First-principles data

## Mg3CdO4 (Pmmm), +0.75% uniaxial strain along [100]
DFT-r2SCAN results
min. optical phonon freq. at Γ (imag. as negative): 119.5 cm-1
orientationally averaged electronic relative permittivity εr,∞: 3.577
zero-frequency electronic refractive index (directional average): 1.891

## Li3Ag2HgAt6 (P31m)
PET-MAD-S 1.6 (machine-learned potential) results
min. optical phonon freq. at Γ (imag. as negative): 14.29 cm-1

## Cd3ZnTe4 (Amm2), -1.5% uniaxial strain along [100]
DFT-PBEsol results
min. optical phonon freq. at Γ (imag. as negative): 26.83 cm-1

## In2Ti2O7 (C2/m)
DFT-r2SCAN results
min. optical phonon freq. at Γ (imag. as negative): 107.4 cm-1

## strontium titanium trioxide (R-3), biaxial ε∥ = +3%, (10-10) plane
DFT-r2SCAN results
min. optical phonon freq. at Γ (imag. as negative): 121.4 cm-1
orientationally averaged electronic relative permittivity εr,∞: 4.244
zero-frequency electronic refractive index (directional average): 2.060
experiment: unstrained SrTiO3 (cubic, Pm-3m): refractive index = 2.41 (mean index); unstrained SrTiO3 (perovskite, Pm-3m): electronic permittivity = 5.2

## Ca3S2BrCl (Cm)
DFT-r2SCAN results
min. optical phonon freq. at Γ (imag. as negative): 83.63 cm-1
orientationally averaged electronic relative permittivity εr,∞: 3.503
zero-frequency electronic refractive index (directional average): 1.872

## Cd3SnTe4 (I-42m)
DFT-PBEsol results
min. optical phonon freq. at Γ (imag. as negative): 24.17 cm-1

## MgHg3S2Te2 (Amm2)
DFT-r2SCAN results
min. optical phonon freq. at Γ (imag. as negative): 11.99 cm-1

## NaLiS2 (P-6m2)
BEEF-vdW results
min. optical phonon freq. at Γ (imag. as negative): 74.89 cm-1

## TaRh (P4/mmm)
SG4 results
min. optical phonon freq. at Γ (imag. as negative): 141.5 cm-1

## Ru5Ga (Cmmm)
MACE-MPA-0 (machine-learned potential) results
min. optical phonon freq. at Γ (imag. as negative): 66.54 cm-1

## Cu2ZnSnS3Se (P1), +1% uniaxial strain along [010]
DFT-PBEsol results
min. optical phonon freq. at Γ (imag. as negative): 69.00 cm-1

## La2Br4ICl (Amm2), at 2 GPa
DFT-PBEsol results
min. optical phonon freq. at Γ (imag. as negative): 56.92 cm-1
orientationally averaged electronic relative permittivity εr,∞: 5.110
zero-frequency electronic refractive index (directional average): 2.261

## Ru2CO (I41/amd)
HISS results
remark: doubtful: it relaxed to a cell whose proportions differ from the given one's by over 8%
min. optical phonon freq. at Γ (imag. as negative): -733.2 cm-1

## CuVO3 (Cmcm)
DFT-HSE06 results
min. optical phonon freq. at Γ (imag. as negative): -72.51 cm-1

## NiAs-type titanium monosulphide, -3.6% uniaxial deformation along [1-100]
DFT (LDA) results
min. optical phonon freq. at Γ (imag. as negative): 260.1 cm-1

## CaNiAlSi2 (I-4m2), using the CaPdAlSi2 cell parameters
DFT-PBEsol results
min. optical phonon freq. at Γ (imag. as negative): 92.37 cm-1

## corundum-type Mn2O3 (R-3c)
PET-OMat-S (machine-learned potential) results
min. optical phonon freq. at Γ (imag. as negative): -344.8 cm-1

## silicon(IV) oxide (I4/m)
DFT-r2SCAN results
min. optical phonon freq. at Γ (imag. as negative): 241.8 cm-1
average lattice thermal conductivity at 300 K: 53.39 W/m·K
phonon thermal conductivity perpendicular to the c-axis at 300 K: 37.22 W/m·K
phonon thermal conductivity along the c-axis at 300 K: 85.72 W/m·K
average lattice thermal conductivity of the isotopically pure crystal at 300 K: 53.92 W/m·K
experiment: SiO2 (amorphous, fused quartz glass): thermal conductivity = 1.4 W/(m K); SiO2 (phase not stated): thermal conductivity = 6.19 W/(m K) (single crystal, in the basal plane, 298 K, crystalline silica, polymorph not named); SiO2 (α): thermal conductivity = 12 W/(m K) (along c, 300 K)

## ε-elemental iron, sheared by +0.75% between the [0001] and [1-100] axes
vdW-DF2 results
min. optical phonon freq. at Γ (imag. as negative): 216.0 cm-1

## Li2BaZrO4 (I-42m)
DFT-PBEsol results
min. optical phonon freq. at Γ (imag. as negative): 141.5 cm-1
orientationally averaged electronic relative permittivity εr,∞: 3.816
zero-frequency electronic refractive index (directional average): 1.954
optical anisotropy Δn (ne − no): 0.048

## Sr7CaAs4 (R3m)
HISS results
min. optical phonon freq. at Γ (imag. as negative): 52.20 cm-1

## Lu8Si5C (I-4), using the Sc8Si5C cell parameters
PET-OMat-S (machine-learned potential) results
min. optical phonon freq. at Γ (imag. as negative): 60.37 cm-1

## Ta2V4CN2 (C2)
SevenNet-0 (machine-learned potential) results
min. optical phonon freq. at Γ (imag. as negative): 86.56 cm-1